Crystal & System & Functional & d(Al–Br) for the bond formed by the reaction [angstrom] & MBO of the Al–Br bond that forms in the reaction \\
\hline
exit-channel complex of the gas-phase SiBr₄ + Al(C₂H₅)₃ → SiBr₃CH₂CH₃ + Al(C₂H₅)₂Br ligand exchange & singlet & ωB97X-D3(BJ) & 2.30 & 1.02 \\